First-principles data

CH3CC on Ru(10-11) | r2SCAN+rVV10//rev-vdW-DF2 (remark: the same calculation in rev-vdW-DF2 missed its lab check) | energy of formation from CH4(g) and H2(g): 2.04 eV
B2 RuAl [Pm-3m], Mo on Ru's site | r2SCAN (remark: not checked against measurements) | trace of the relaxation volume tensor: 4.1 Å³ | formation energy sensitivity to equibiaxial tensile strain in the (001) plane, ∂E_form/∂ε: -60 meV/% | ∂E_form/∂ε for [100] uniaxial loading with free lateral relaxation, tensile strain positive: -21 meV/%